Computed values

crystal  symmetry  system  measured  functional  remark  E$_{vac}$ − E$_F$ [eV]
PtPdGe2  Pmn21  (100) surface, 5.5 Å film  -  GGA-PBEsol  -  4.6
Mn$_2$As(100) surface  P4/nmm  8.9 Å film  -  GGA-PBEsol  -  4.1
Li$_2$BaSi(100) surface  Pmmn  7.0 Å film  -  PW91  doubtful  2.4
B2 MgAu  Pm-3m  (110) surface, 9.3 Å film  -  GGA-PBE  -  4.1
WRuO4  Cmmm  (100) surface, 6.8 Å film  -  GGA-PBEsol  -  5.7
Bi-I(11-20) surface  -  11.5 Å film  Bi (rhombohedral, R-3m): work function = 4.34 eV  LDA  -  4.5
LaAgAl3  I4mm  (100) surface, 6.6 Å film  -  r²SCAN+SOC  -  3.7
PdSb$_2$(001) surface  C2/c  12.0 Å film  -  LDA  -  4.8
Fe$_3$C  -  (100) film, about 8 Å thick  -  GGA-PBE  -  4.1
L12 MnPt$_3$(111) surface  Pm-3m  6.7 Å film  -  GGA-PBEsol  -  5.4
Ti$_2$TaW$_3$(11-20) surface  P3m1  6.7 Å film  -  GGA-PBEsol  -  4.8
TaNb$_2$N$_3$(10-10) surface  P-62m  13.4 Å film  -  GGA-PBE  -  4.0
arsenopyrite FeAsS(001) surface  -  10.7 Å film  -  GGA-PBEsol  doubtful  4.9
NbWMoSi$_6$(100) surface  Fmm2  9.1 Å film  -  GGA-PBEsol  -  4.2
NiSi2  Fm-3m  (111) surface, 12.4 Å film  NiSi2 (Fm-3m): work function = 5.03 eV  GGA-PBEsol  -  4.6
HfVSi$_4$(010) surface  Amm2  8.9 Å film  -  vdW-DF-C09  -  4.3